Calculated properties

H in place of one Sc atom 4.8 Å below the Sc-terminated ScSi(010) surface, axes c < a < b, H sits at the side of the vacancy, whose formation is included by rev-vdW-DF2 → signed vertical distance of H above the clean slab's top atoms -3.84 angstrom, distance of H from the ideal lattice position 2.35 angstrom, d_min(H–Sc) 2.05 angstrom, d_min(H–Si) 2.46 angstrom, Bader net atomic charge Q(H) -0.55 e, largest atomic displacement in the host lattice 0.10 angstrom
H in place of one Si atom in the top plane of the Si/Ti-terminated C54-TiSi2(131) surface, axes a < b < c, H sits at the side of the vacancy, whose formation is included by rev-vdW-DF2 → signed vertical distance of H above the clean slab's top atoms 0.78 angstrom, distance of H from the ideal lattice position 1.89 angstrom, d_min(H–Ti) 1.90 angstrom, Bader net atomic charge Q(H) -0.57 e, largest atomic displacement in the host lattice 0.11 angstrom